CsEu2F7 (cesium europium fluoride) in Cmmm
functional: r2SCAN+rVV10
remark: the magnetic order is undecided
maximum on-site magnetic moment: 5.87 μB
net magnetization: 0.00 T
magnetic energy difference ΔE = E_other − EFM (lowest-energy other order): -1 meV per magnetic atom

Fe4SiAs3 in P63/mmc
functional: DFT-r2SCAN
maximum on-site magnetic moment: 2.39 μB
net magnetization: 0.01 T
absolute DOS spin polarization at EF: 0.00 %
magnetic energy difference ΔE = E_other − EFM (lowest-energy other order): -89 meV per magnetic atom